DFT results

Crystal & System & Method & Minimum Mg-Al distance [angstrom] & Minimum Mg-Sc distance [angstrom] & Bader charge of the Mg solute [e] & Grain boundary expansion relative to the clean boundary, measured along the boundary normal [angstrom] \\
\hline
L1₂ Al$_{3}$Sc Σ11 (113)[1$\bar{1}$0] symmetric tilt grain boundary with Mg replacing Al & solute coverage of 0.9 nm⁻² & r2SCAN & 2.93 & 2.94 & 1.32 & 0.02 \\